Simulation summary

| Crystal | System | Theory | Remark | Energy of reactive adsorption from the gas phase, negative for exothermic adsorption [eV] |
|---|---|---|---|---|
| CF/hydroxylated m-ZrO2(-111), bridging OH density 4.5 nm⁻² | coverage 0.75 per nm², reacted: split into CO (with O from the surface, on Zr) and F (on Zr), 1 C-F bond opened | RPBE-D3//r²SCAN+rVV10 | not checked against measurements; other products may be lower | -3.46 |